Calculated properties

1. RbZn(HSeO3)2Cl (P2/c), interstitial O, in the growth that favours it most: r2SCAN with HSE06 band edges formation energy (E_F = E_g/2) 1.41 eV
2. orthorhombic ScLaO3, oxygen self-interstitial, at the chemical potential limit most favorable to the defect: r2SCAN with HSE06 band edges formation energy (E_F = E_g/2) 1.41 eV
3. BeZnGe2As4 (I-42m), Al on Zn's site, in the growth that favours it most: r2SCAN with HSE06 band edges formation energy (E_F = E_g/2) 0.02 eV
4. stannite SnCdAg2S4, silver vacancy, at the chemical potential limit most favorable to the defect: r2SCAN+rVV10 with HSE06 band edges formation energy (E_F = E_g/2) 0.63 eV